compound; space group; method; result
Cu3NbTe3S; #160; r²SCAN+rVV10; "elastic stiffness constant C11 85.7 GPa; elastic stiffness constant C12 27.8 GPa; elastic stiffness constant C13 20.8 GPa; elastic stiffness constant C33 62.8 GPa; elastic stiffness constant C44 25.0 GPa; elastic stiffness constant C14 2.1 GPa"
NiMn(PO4)2; #146; r²SCAN+U; cell volume per atom 11 Å³ per atom
Ti4RhIr2; #166; r2SCAN; "interband part of Im ε(ω) at a photon energy of 0.5 eV 26; interband part of Im ε(ω) at a photon energy of 0.75 eV 30; interband part of Im ε(ω) at a photon energy of 1 eV 28; interband part of Im ε(ω) at a photon energy of 1.25 eV 26; interband part of Im ε(ω) at a photon energy of 1.5 eV 26; interband part of Im ε(ω) at a photon energy of 2 eV 20"
CsCeSnSe3; P21/m; r²SCAN+rVV10; "modulus of the Ce atomic spin moment with SO coupling 0.99 Bohr magnetons; net spin magnetic moment including spin–orbit interaction 0.99 μB per formula unit"
LiTlUSe3; #63; r²SCAN+rVV10; magnetic moment 0.0 μB/atom
NiIn2SnO6; #146; r²SCAN+U; "elastic stiffness constant C11 305 GPa; elastic stiffness constant C12 154 GPa; elastic stiffness constant C13 115 GPa; elastic stiffness constant C33 232 GPa; elastic stiffness constant C44 72.1 GPa; elastic stiffness constant C14 7.2 GPa"
NaBaPdF6; #5; r2SCAN; local magnetic moment on Pd 0.61 Bohr magnetons
Ca2IrZn7; #115; r2SCAN; "Ca-site V_zz 0.25 ×10²¹ V/m²; EFG asymmetry parameter η at the Ca site 0.83; magnitude of e²qQ/h at the Ca site 0.249 MHz; Ca NQR frequency ν_NQR (highest line) 0.049 MHz"
Hg3AsSe4I; #186; r²SCAN+rVV10; ΔE_f -0.3 eV atom⁻¹
Zn5SeS4; P3m1; r2SCAN; energy spacing of the two uppermost valence bands 0.00 eV
antiperovskite Fe3RhN; Pm-3m; r2SCAN; "average Bader volume of Fe 10.0 Å3; average Bader volume of Rh 18.0 Å3; average Bader volume of N 8.5 Å3"
Fe(NH3)2PO4; #62; r²SCAN+U; "d_NN(N–H) 1.02 Å; d_NN(P–O) 1.54 Å; d_NN(Fe–O) 1.98 Å"